Calculated properties

crystal & symmetry & system & functional & remark & result & lab value \\
\hline
CoNi2AgAl4 & Pmmm & - & PBEsol & - & volume per atom 12.7 Å³/atom & - \\
InAlO$_3$ & #146 & (0001) in-plane biaxial strain of -1.5% & PBEsol+D3 & - & theoretical min. direct gap 2.794 eV & - \\
LuTi5 & P6/mmm & - & PBE & - & volume per atom 20.1 Å³/atom & - \\
TiNbO$_4$ & #119 & (001) in-plane biaxial strain of -1.2% & PBEsol & - & electronic DOS in a window of about ±0.2 eV centered on the Fermi energy 0.599 states/eV per atom; DOS spin polarization near E$_F$ 64.25 %; largest atomic spin magnetic moment 0.419 Bohr magnetons; strain energy per atom 2.915 meV per atom; half-trace of the in-plane stress tensor (compression negative) -2.992 GPa & - \\
zhangpeishanite (BaFCl) & - & +2.4% biaxial (001) strain at constant perpendicular cell length & r²SCAN & - & theoretical band gap E$_g$ 6.07 eV & - \\
Hg$_2$SeTe & #156 & - & WC & - & theoretical band gap E$_g$ 0.00 eV & - \\
zinc-blende SiGe & - & - & PBEsol & - & longitudinal wave speed c$_L$ in a polycrystal 6.308 km s⁻¹; transverse elastic wave velocity in the polycrystal 3.771 km s⁻¹; Debye temperature derived from elastic moduli 446.9 K & - \\
GeSSe & P3m1 & -2.4% biaxial strain in the (0001) plane, other dimensions held & PBE+D3(BJ) & - & strain energy per atom 14.35 meV per atom; half-trace of the in-plane stress tensor (compression negative) -4.456 GPa & - \\
PtNi3Si4 & R3 & -3% biaxial strain in the (0001) plane & PET-OMat-S (machine-learned potential) & - & volume per atom 12.1 Å³/atom & - \\
Ru2MoSi6 & Immm & - & PET-OMat-S (machine-learned potential) & - & volume per atom 13.5 Å³/atom & - \\
TaCo$_2$ & #227 & (111) in-plane biaxial strain of +0.5% & LDA & - & net magnetic moment μ 0.15 μ_B/atom & - \\
Pb$_3$Si$_7$ & #119 & same cell size and shape as Sn$_3$Si$_7$ & r²SCAN & - & electronic DOS in a window of about ±0.2 eV centered on the Fermi energy 0.200 states/eV per atom & - \\
hexagonal Mo2VReS8 & P-6m2 & - & PBE+D3(BJ) & - & net magnetic moment μ 0.10 μ_B/atom & - \\
BiSbTe3 & - & sheet & WC & doubtful & ionization potential 5.27 eV & - \\
V5B2Si & I4/mcm & -2% uniaxial strain along [001] & r²SCAN & - & strain averaged over the two transverse directions 0.412 % & - \\
BiGa$_2$N$_3$ & #8 & - & PBE & - & volume per atom 14.5 Å³/atom & - \\
ZrWO$_5$ & #107 & - & PET-OMat-S (machine-learned potential) & - & volume per atom 20.1 Å³/atom & - \\
YScN$_2$ & #141 & - & PBE & - & unit-cell edge length a 4.738 Å; cell length c 9.384 Å; calculated density 5.104 g/cm³; average nearest-neighbor distance 2.292 Å & - \\
Mo$_2$S$_3$Se & #160 & - & LDA & - & theoretical min. direct gap 1.395 eV & - \\
ReMo3S8 & P-6m2 & - & PBE+D3(BJ) & - & formation energy -0.86 eV atom⁻¹ & - \\
PbNb$_2$O$_6$ & #146 & - & PBE & - & unit-cell edge length a 10.63 Å; cell length c 11.83 Å; calculated density 6.310 g/cm³; average nearest-neighbor distance 1.972 Å; min. O–1NN distance 1.818 Å; largest O–ligand distance in the first coordination shell 2.332 Å & PbNb2O6 (phase not stated): density = 6.6 g/cm³ (298 K) \\
TlPbI3 & Cmcm & - & PBE & - & largest I–ligand distance in the first coordination shell 3.492 Å & - \\
CsSbP$_2$ & #227 & - & PBEsol & - & theoretical band gap E$_g$ 0.00 eV & - \\
Ni$_2$OSe & #166 & - & SevenNet-l3i5 (machine-learned potential) & - & volume per atom 12.5 Å³/atom & - \\